| Formula | Space group | Method | Density [g/cm³] |
|---|---|---|---|
| Mg$_{2}$Ru$_{2}$Si | #127 | r2SCAN | 5.78 |